DFT results

1. C40 molybdenum disilicide: the study of doping limits (r2SCAN, against HSE06's band edges) n-type doping limit below the conduction-band bottom 0.261 eV, p-type doping limit above the valence-band top -1.76 eV
2. Ba2CrSbO6 (P63/mmc): r2SCAN density 6.70 g/cm³, energy above competing phases -21 meV/atom, cohesive energy 5.23 eV/atom
3. V2Lu2O7 (P-1): r2SCAN+U volume 14 Å³ per atom
4. AlTa4C3 MAX phase: r2SCAN density 12.78 g/cm³, energy above competing phases 4 meV/atom, cohesive energy 7.94 eV/atom, states at Fermi level 0.35 per eV per atom [observed: density 13.2 g/cm³ (β (413 MAX phase), theoretical density from lattice parameters)]
5. Nb2Ti3Sr4O15 (R-3m): r2SCAN shear modulus 116 GPa, Young's modulus 291 GPa
6. FeBi2NaO6 (P2_1), (102) slab: r2SCAN+U surface energy 0.8 J/m²
7. OsInBa2O6 (Fm-3m): r2SCAN net moment 0.0 μB per atom
8. Ca3PbTi8F40 (Cm): PBE0 net moment 0.0 μB per atom
9. TiTaN (P4/nmm): r2SCAN shear modulus 100 GPa, Young's modulus 264 GPa
10. MnFe8 (I4/mmm), (001) surface: r2SCAN work function 3.8 eV
11. CaBaTe4 (I422): r2SCAN+rVV10 net moment 0.0 μB per atom
12. Mg2SnGeS6O24 (R3): r2SCANh calculated least direct gap 4.94 eV, calculated band gap with spin-orbit coupling 4.93 eV, density 3.15 g/cm³, energy above competing phases -14 meV/atom
13. Al4As2O9 (Pbam), neutral Al vacancy, Al-rich: r2SCAN defect formation energy 11.5 eV
14. SnAg2Te2S (Cc), (11-1) slab: r2SCAN surface energy 0.2 J/m²
15. InMoHf2 (Fm-3m), (331) slab: r2SCAN work function 4.2 eV
16. Ni3Zr2Si (P6_3/mmc): r2SCAN density 7.65 g/cm³, energy above competing phases 52 meV/atom, cohesive energy 5.64 eV/atom, states at Fermi level 0.77 per eV per atom